Simulation summary

| Compound | Symmetry | System | Method | Result |
|---|---|---|---|---|
| Ti2Al2O7 | Fd-3m, cubic | - | HSE06 | lattice constant a 9.486 Å; density 4.072 g/cm³; mean distance to the nearest neighbour 1.951 Å |
| Si3Ru2C2N3 | R3m | at 16 GPa | r2SCAN | lattice constant a 2.760 Å; lattice constant c 38.50 Å; density 6.913 g/cm³; mean distance to the nearest neighbour 1.934 Å; mean distance from the Ru site to its 6 nearest neighbours 2.248 Å |